Crystal  Space group  Case  Theory  Remark  Result
SnPt₃S₂Se₆  -  2D sheet  r²SCAN+D3(BJ)  -  theoretical max. energy gap near E_F 1.167 eV; theoretical electronic gap between occupied and empty levels 1.167 eV
tetragonal RhPt(110) slab  I4₁/amd  5.4-Å-thick slab  r2SCAN  -  average nearest-neighbour interatomic distance 2.606 angstrom; slab thickness between the outermost nuclei 3.981 angstrom; minimum distance between any two atoms 2.579 angstrom
TiTa2W4  C2/m  (001) surface, 7.1 Å film  PET-MAD-S 1.6 (machine-learned potential)  -  surface energy γ 3.79 J/m^2
ZrNi6Al  P4/mmm  neutral Ni vacancy (next to 4 Al and 8 Ni), 32-atom cell, from the pure elements  MACE-MPA-0 (machine-learned potential)  -  ΔE_f 1.63 eV
CaMg₂Cu₄  -  (100) surface slab, ~13 Å thick, indexed on the ordered crystal's axes, outermost Cu replaced by Ag  PBEsol  -  average nearest-neighbour interatomic distance 2.587 angstrom; thickness d from the bottommost to the topmost atom 12.51 angstrom; separation between a replacement atom and the closest atom in the rest of the thin film 2.595 angstrom
orthorhombic Ti₂NbAl₉  Immm  point defect V_Al (q = 0) (site 3 of 4), simulation box of 36 atoms  PBEsol  -  average DOS within approximately ±0.4 eV of the Fermi level 0.475 states/eV per atom
orthorhombic AlSn₄  Ccce  -  PBEsol  doubtful  average DOS within approximately ±0.2 eV of the Fermi level 0.495 states/eV per atom
LaYO3  R-3  (0001) surface, 10.2 Å film  SG4  doubtful: it includes the strain energy of another functional's geometry  surface energy γ 0.94 J/m^2
orthorhombic ordered In₀.₄Ga₀.₆Sb  F222  point defect Sn_Sb (next to 4 Ga and 2 Sb), on 1 of 15 sublattice sites  r2SCAN  -  ΔE_sub 0.07 eV
monoclinic CuSnBiSe₃  P2₁/m  point defect V_Sn (q = 0), simulation box of 24 atoms  LDA  doubtful: the moment doesn't fit the electron count, so bands are partly filled on this k-mesh  net spin magnetic moment per cell 0.541 Bohr magnetons; maximum atom-resolved spin moment 0.061 Bohr magnetons
trigonal HgZn₃S₃Te(112̄0) slab  P3m1  10.0-Å-thick slab  PBEsol  -  theoretical VBM–CBM gap 1.08 eV
monoclinic InAl₂Sb₃(100) slab  C2  20.0-Å-thick slab  PBEsol+D3  -  ionization potential (IP) 4.61 eV
monoclinic Sr₂Ga₂Ge(010) slab  C2/m  8.4-Å-thick slab  r2SCAN  -  surface energy γ 0.78 J/m^2
Au2CuZn4  R-3m  (0001) surface, 20.4 Å film  OFR2  -  theoretical VBM–CBM gap 0.00 eV
NbRhSi  Pnma  neutral Rh vacancy, 24-atom cell, from the pure elements  r2SCAN  -  ΔE_f 3.10 eV
Nb₄W₃  -  (0001) surface slab, slab thickness ca. 13 Å, Miller indices {111} in the underlying cubic lattice, V substitution at the outermost W positions  vdW-DF-cx  -  net magnetic moment μ 0.14 μB per atom
tetragonal MgNbPt₂(110) slab  P4/mmm  6.1-Å-thick slab  optB88-vdW  -  WF 4.57 eV
rhombohedral RuCo₂PtAl₄  R3̄m  -  mBEEF  -  average DOS within approximately ±0.4 eV of the Fermi level 0.439 states/eV per atom
K3NbSe2Te2  Fmm2  -  HISS  -  theoretical VBM–CBM gap 2.26 eV
triclinic CaAsSe₃  P1  point defect Si_As (site 1 of 2), on 1 of 6 sublattice sites  HSE06  doubtful  theoretical max. energy gap near E_F 1.021 eV
tetragonal IrCo₂Pt  P4/nmm  -  PBEsol  -  net magnetic moment μ 0.85 μB per atom
YSc3In2N6  P-3m1  neutral N vacancy (next to 3 In and 3 Y), 36-atom cell  PBEsol  doubtful: the moment doesn't fit the electron count, so bands are partly filled on this k-mesh  net spin magnetic moment per cell 0.545 Bohr magnetons; maximum atom-resolved spin moment 0.039 Bohr magnetons
monoclinic V₃PtN  C2/m  -  BEEF-vdW  -  average DOS within approximately ±0.2 eV of the Fermi level 0.872 states/eV per atom
2H-MoS2  P63/mmc  Ce substituting for Mo, 1 in 8  rVV10  -  unit-cell edge length a 3.304 angstrom; lattice parameter c 12.30 angstrom; average nearest-neighbor distance at the 6-coordinate dopant site 2.643 angstrom; ΔV_atom/V_atom 4.595 %
monoclinic BaScCuSe₃(010) slab  P2₁/m  8.0-Å-thick slab  HSE06  -  average nearest-neighbour interatomic distance 2.578 angstrom; slab thickness between the outermost nuclei 6.888 angstrom; minimum distance between any two atoms 2.366 angstrom
Ta4V3Rh  P4/mmm  Mo substituting for Ta, 1 in 16  r²SCAN+SOC  -  average DOS within approximately ±0.4 eV of the Fermi level 1.016 states/eV per atom
hexagonal Ru₂B₃  P6₃/mmc  point defect Fe_Ru, on 1 of 16 sublattice sites  BEEF-vdW  -  ΔE_sub 0.53 eV
orthorhombic Co₂NiCuAl₄  Amm2  point defect Nᵢ (q = 0), 32-site supercell, all Δμ = 0 relative to the elemental phases  HSE06  doubtful: it includes the strain energy of another functional's geometry  ΔE_f 1.64 eV
Mo3Ru2Ni  P-6m2  (11-20) surface, 4.1 Å film  r²SCAN+rVV10  -  WF 4.20 eV
NbW5Mo4  P4/mmm  (110) surface, 4.5 Å film  HSE06  -  WF 4.64 eV
tetragonal LiAgF₂  P4/mmm  -  PET-MAD-S 1.6 (machine-learned potential)  -  atomic volume 13.1 Å^3/atom
trigonal BaCaIrZn₆  P3m1  -  LDA+SOC  -  theoretical VBM–CBM gap 0.00 eV